First-principles data

RPBE//rev-vdW-DF2 gives splitting of RuH(PF₃)₂* into co-products RuH(PF₃)* and PF₃* on the (0001) face of ruthenium (remark: a bond is so stretched that an adsorbate may be little more than its pieces; a ligand is bound by another atom than usual) an intrinsic activation energy of the surface step, from the adsorbed reactant of 0.01 eV. r²SCAN+rVV10//rev-vdW-DF2 gives the elementary step CFO* + * → CO* + F* on Mo(110) (remark: the same calculation in rev-vdW-DF2 missed its lab check) an intrinsic activation energy of the surface step, from the adsorbed reactant of 0.23 eV. RPBE//rev-vdW-DF2 gives ring opening of adsorbed cyclo[CCCHCHCH] to adsorbed CCHCHCHC on Si-terminated TaSi₂(101̄2) (remark: the surface itself rearranges) an intrinsic activation energy of the surface step, from the adsorbed reactant of 1.08 eV. rev-vdW-DF2 gives CH₃CCH* → CH₃CC* + H* on Ru/Si-terminated RuSi(110) with the CsCl structure (remark: this method missed its lab check) an intrinsic activation energy of the surface step, from the adsorbed reactant of 0.90 eV and an apparent activation barrier, referenced to the gas-phase reactant of -0.88 eV. RPBE//rev-vdW-DF2 gives the reaction Ir(CH2CHCCH2)(Cp)* → Ir(Cp)* + CH2CHCCH2* on Ir(111) an intrinsic activation energy of the surface step, from the adsorbed reactant of 0.10 eV. RPBE//rev-vdW-DF2 gives Al–Me-amd bond scission in Al(Me-amd)Cl₂* to AlCl₂* + Me-amd* on the Al/Sc-terminated Al₃Sc(111) slab (Me-amd: N,N'-dimethylacetamidinate) (remark: a pose with a barely broken bond is lower) an intrinsic activation energy of the surface step, from the adsorbed reactant of 0.46 eV. rev-vdW-DF2 gives the splitting of surface-bound Mo(NH)Cl into surface-bound MoNCl and one hydrogen adatom on the (001) face of beta-Mo₂N terminated by molybdenum and nitrogen (remark: this method missed its lab check) an intrinsic activation energy of the surface step, from the adsorbed reactant of 1.08 eV. optB88-vdW//rev-vdW-DF2 gives the dissociation of BOC(CF₃)(CHC(CF₃)(O))* into hfac* and B* on Rh(211) (hfac: hexafluoroacetylacetonate) (remark: the same calculation in rev-vdW-DF2 missed its lab check; the barrier may be too low, as DFT didn't follow the whole path) an intrinsic activation energy of the surface step, from the adsorbed reactant of 1.45 eV. r²SCAN+rVV10//rev-vdW-DF2 predicts that the reaction SiI2CH2CHCH2* → SiICH2CHCH2* + I* on Si-terminated CoSi2(111) (remark: the same calculation in rev-vdW-DF2 missed its lab check) has an intrinsic activation energy of the surface step, from the adsorbed reactant of 0.21 eV. rev-vdW-DF2 predicts that the reaction Si3H8* → SiH3SiH2* + SiH3* on Ni/Si-terminated NiSi(111) precovered with 2.6 Si per nm² (1.16 nm² cell) (remark: this method missed its lab check on clean surfaces' barriers; DFT didn't follow the whole path) has an intrinsic activation energy of the surface step, from the adsorbed reactant of 0.55 eV, a reverse barrier height, E_b,rev, from products at infinite separation on the surface of 1.54 eV, an apparent activation barrier, referenced to the gas-phase reactant of 0.03 eV and a change in apparent activation energy relative to the clean surface, both measured from the gas phase of 0.10 eV. optB88-vdW//rev-vdW-DF2 predicts that BO_ads → B_ads + O_ads on Al₃Ta(110), Al-terminated (remark: the same calculation in rev-vdW-DF2 missed its lab check) has an intrinsic activation energy of the surface step, from the adsorbed reactant of 1.40 eV. r²SCAN+rVV10//rev-vdW-DF2 predicts that the reaction CHCHCHCCCH* → CHCHCHCC* + CH* on Si-terminated hexagonal MoSi2(10-11) (remark: the same calculation in rev-vdW-DF2 missed its lab check) has an intrinsic activation energy of the surface step, from the adsorbed reactant of 1.52 eV. r²SCAN+rVV10//rev-vdW-DF2 gives the loss of one Cl atom from adsorbed AlCl₄ to the Al/Ni-terminated NiAl(110) surface, leaving AlCl₃* and Cl* (remark: the same calculation in rev-vdW-DF2 missed its lab check) an intrinsic activation energy of the surface step, from the adsorbed reactant of 0.65 eV. optB88-vdW//rev-vdW-DF2 predicts that Ta(NH)I₂* → Ta(HI)NI* on the N-terminated ε-TaN(101̄1) surface (remark: the same calculation in rev-vdW-DF2 missed its lab check) has an intrinsic activation energy of the surface step, from the adsorbed reactant of 2.64 eV. r²SCAN+rVV10//rev-vdW-DF2 gives the reaction CH3N* → CH2N* + H* on Si-terminated IrSi(011) (axes b < a < c) (remark: the same calculation in rev-vdW-DF2 missed its lab check) an intrinsic activation energy of the surface step, from the adsorbed reactant of 0.34 eV. RPBE//rev-vdW-DF2 predicts that SiI₃(ads) → SiI₂(ads) + I(ads) on C54-TiSi₂(131) (Si/Ti termination, a < b < c) (remark: the path may rise further; the barrier may be far too high, as the path may not begin at the reactant's lowest pose; only an estimate, as no saddle converged; further bonds break past the saddle) has an intrinsic activation energy of the surface step, from the adsorbed reactant of 0.31 eV. RPBE//rev-vdW-DF2 predicts that the reaction SiClN(C(CH3)(NCH(CH3)2))(CH(CH3)2)* → iPr-amd* + SiCl* on Co/Si-terminated CoSi(100) (iPr-amd: N,N'-diisopropylacetamidinate) has an intrinsic activation energy of the surface step, from the adsorbed reactant of 0.20 eV. rev-vdW-DF2 predicts that OH* + * → H* + O* on Al/Rh-terminated RhAl(110), with * a surface site (remark: this method missed its lab check) has an intrinsic activation energy of the surface step, from the adsorbed reactant of 0.84 eV. r²SCAN+rVV10//rev-vdW-DF2 gives the reaction chain-C6* → CCCCC* + C* on Al-terminated RuAl(100) (chain-C6: a chain of bare carbon atoms) (remark: the same calculation in rev-vdW-DF2 missed its lab check) an intrinsic activation energy of the surface step, from the adsorbed reactant of 1.80 eV.